Calculated properties

| formula | functional | remark | d(ad–Co), shortest, most stable site [Å] | perpendicular height over the clean surface's highest atom, in the most favorable site [Å] | Bader charge at the lowest-energy site [e] | size of the adatom's Hirshfeld spin moment at its lowest-energy binding site [μ_B] |
|---|---|---|---|---|---|---|
| a single Ru adatom on Co(0001) with Ta in a quarter of its top layer | RPBE | the added element's arrangement is assumed | 2.36 | 1.64 | -0.24 | 1.81 |